DFT (r2SCAN) gives the neutral Ar interstitial in ordered Nb2In0.5Ga0.5C (P-6m2, No. 187) (relative to the pure elements, supercell of 32 atoms) a ΔEf of 7.1 eV.

r2SCAN+rVV10 gives a neutral Te monovacancy (next to 1 Cr, 1 Sn and 2 V) in V3CrSnTe8 (R3m, No. 160) (relative to the pure elements, supercell of 26 atoms) (remark: doubtful: it includes the strain energy of another functional's geometry) a ΔEf of 1.7 eV.

r2SCAN+SOC predicts that neutral interstitial Si in AlB2-type ThSi2 (24-site supercell, μ_Si at the Si-rich limit) (remark: doubtful: it includes the strain energy of another functional's geometry) has a ΔEf of 3.9 eV.

SevenNet-l3i5 (machine-learned potential) gives neutral antisite Se on the S sublattice (site 1 of 3) in NbW3S6Se2 (P-6m2, No. 187) (relative to the pure elements, supercell of 36 atoms) (remark: doubtful: it includes the strain energy of another functional's geometry) a ΔEf of 0.5 eV.

MACE-MPA-0 (machine-learned potential) predicts that neutral antisite Zn on the Al sublattice (site 2 of 2) in ZnAl4O7 (C2/c, No. 15) (relative to the pure elements, supercell of 48 atoms) has a ΔEf of 4.9 eV.

DFT (LDA) predicts that a neutral Au monovacancy in PtAu4 (I4/m, No. 87) (30-site supercell, μ_Pt at the Pt-rich limit) (remark: doubtful: it includes the strain energy of another functional's geometry) has a ΔEf of 1.8 eV.

DFT-PBEsol gives a neutral N interstitial in Ti5Ir3 (P63/mcm) (32-atom cell, from the pure elements) a ΔEf of -3.7 eV.

vdW-DF-C09 gives neutral antisite Al on the In sublattice (site 2 of 2) in Sc3In2AlN6 (Pmm2, No. 25) (relative to the pure elements, supercell of 48 atoms) (remark: doubtful: it includes the strain energy of another functional's geometry) a ΔEf of -2.4 eV.

DFT (r2SCAN) gives a neutral Cd vacancy (site 2 of 3) in Cd3Hg3Se2Te4 (P1) (24-atom cell, from the pure elements) a ΔEf of 2.4 eV.

DFT-PBEsol gives a neutral Zn monovacancy (site 2 of 4) in MgCoZn12 (C2/m, No. 12) (relative to the pure elements, supercell of 28 atoms) a ΔEf of 0.5 eV.

r2SCAN+SOC predicts that a neutral As monovacancy in CaLaPd2As2 (P-3m1, No. 164) (relative to the pure elements, supercell of 24 atoms) has a ΔEf of 3.3 eV.

BEEF-vdW gives a neutral Sn monovacancy in Pd5SnGe (P4/mmm, No. 123) (relative to the pure elements, supercell of 28 atoms) (remark: doubtful: it includes the strain energy of another functional's geometry) a ΔEf of 2.8 eV.

DFT (r2SCAN) gives neutral antisite Ga on the In sublattice (site 2 of 2) in ordered Sc0.375In0.375Ga0.25N (C2/m, No. 12) (relative to the pure elements, supercell of 48 atoms) a ΔEf of -0.4 eV.

PET-OMat-S (machine-learned potential) gives a neutral N monovacancy (site 4 of 4) in ordered Al0.75Ga0.25N (P3m1, No. 156) (relative to the pure elements, supercell of 32 atoms) a ΔEf of 4.7 eV.

MACE-MPA-0 (machine-learned potential) predicts that a neutral Mo monovacancy in MoSeTe (P6_3mc, No. 186) (relative to the pure elements, supercell of 24 atoms) (remark: doubtful: it includes the strain energy of another functional's geometry) has a ΔEf of 2.8 eV.

PET-MAD-S 1.6 (machine-learned potential) predicts that a neutral Rh vacancy (next to 4 Ga and 4 Sc) in ScRh4Ga3 (Pmmm) (32-atom cell, from the pure elements) has a ΔEf of 1.5 eV.